According to r2SCAN meta-GGA, substitutional lithium on the copper site (LiCu) in cubic TaCo₄Cu (F4̄3m) (1 in every 4 substituted) has a lattice constant a of 6.627 Å, a mean distance from the doped site to its 16 nearest neighbours of 2.798 Å and a change in volume per atom of 0.504 %.
According to r2SCAN meta-GGA, a neutral Ac interstitial in AcCuTeO6 (P312) (27-atom cell) (remark: doubtful: two programs disagree under PBEsol) has a net spin moment of the cell of 3 μB.
According to HSE12s, a (001) film of Y₂Sb (thickness t ≈ 8 Å) has a computed band gap of 0.00 eV.
According to r2SCAN meta-GGA, the (10-10) surface of CuIn6Sb2 (P-62m) (20.4 Å film) has a mean distance to the nearest neighbour of 2.887 Å, a distance between the film's outermost nuclei of 18.25 Å and a shortest distance between two atoms of 2.773 Å.
At the HSE06 hybrid DFT level, triclinic ordered Cu₂ZnSiTe₃.₅Se₀.₅ (P1) shows a mean distance from Se to its 4 nearest neighbours of 2.500 Å.
At the DFT (PBEsol) level, substitutional chlorine on the sulfur site (ClS) in cubic CrS₂ (Pa3̄) (6.25% Cl-doped) shows a density of states within about 0.4 eV of the Fermi level of 0.353 states/eV per atom, a spin polarisation near the Fermi level of -50.73 %, a net spin moment of the cell of 16.91 μB and a largest spin moment on one atom of 2.233 μB.
According to DFT-LDA, monoclinic CsTlF₂ (C2/m) (remark: doubtful: it includes the strain energy of another functional's geometry) has a formation energy of -2.25 eV per atom.
At the DFT (PBEsol) level, orthorhombic ordered CdS₀.₂₅Se₀.₅Te₀.₂₅ (Amm2) shows a lattice constant a of 4.320 Å, a lattice constant b of 8.648 Å, a lattice constant c of 12.21 Å, a density of 5.587 g/cm³, a mean distance to the nearest neighbour of 2.597 Å and a mean distance from Cd to its 4 nearest neighbours of 2.649 Å.
According to HSE06 hybrid DFT, substitutional yttrium on the zirconium site (YZr) in tetragonal ZrIr₂In (P4/mmm) (1 in every 8 substituted) has a substitution energy of -0.01 eV.
According to r2SCAN+D3(BJ), Si substituting for In (site 3 of 3) in In3Se2S (C2/m) (1 in 18) has a lattice constant a of 11.85 Å, a lattice constant b of 4.046 Å, a lattice constant c of 13.25 Å, a mean distance from the doped site to its 4 nearest neighbours of 2.474 Å and a change in volume per atom of -4.465 %.
At the DFT (PBEsol) level, substitutional cobalt on the calcium site (CoCa) in davemaoite (CaSiO₃) (Pm3̄m) (12.5% Co-doped) (remark: doubtful: the cell's symmetry or starting geometry may have kept it from a lower structure) shows a largest spin moment on one atom of 2.624 μB.
At the HSE06 hybrid DFT level, the monoclinic FrAsH(010) surface (C2/m) (8.6 Å thick) shows a computed smallest direct gap of 0.237 eV.
According to DFT (PBEsol), substitutional germanium on the aluminum site (GeAl) in hexagonal AgAuAl₂O₄ (P6̄m2) (1 in every 8 substituted) (remark: doubtful: two programs disagree under PBEsol) has a substitution energy of 4.60 eV.
At the PET-OMAD-S (machine-learned potential) level, monoclinic ordered Sr₀.₅Ca₁.₅Cd₂P₃ (Cm) shows a formation energy of -0.74 eV per atom.
At the mTASK level, a neutral Si vacancy in MgZn3Si2O8 (C2) (28-atom cell) shows a net spin moment of the cell of 4 μB and a largest spin moment on one atom of 0.800 μB.
At the HSE06 hybrid DFT level, the monoclinic Ca₂LaTaO₆(010) surface (C2/m) (8.8 Å thick) (remark: doubtful: the cells may differ in a second way, such as a distortion that only some of them made, so their differences needn't come from the stated change) shows a computed band gap of 3.70 eV.